First-principles data

Pd<sub>2</sub>Cl<sub>5</sub>F<sub>3</sub> in Cm / r2SCAN / mean nearest-neighbour (NN) separation for fluorine 1.930 Å / mean nearest-neighbour (NN) separation for chlorine 2.289 Å
TlGaCl2F4 in C2/m / r2SCAN / mean nearest-neighbour (NN) separation for fluorine 1.861 Å / mean nearest-neighbour (NN) separation for chlorine 2.403 Å